Simulation summary

1. the bcc Mo(110) / about 10 Å of melt-quenched Ti3SiN4 / bcc Mo(110) junction, mean of 3 small samples, listed from the bottom up, close-packed rows parallel: r²SCAN (remark: this method missed its lab check; a learned potential made the glass) rigid-separation work at the weakest cleavage plane 4.15 J/m2, W$_{sep}$ (relaxed) at the weakest rigid cut 2.63 J/m2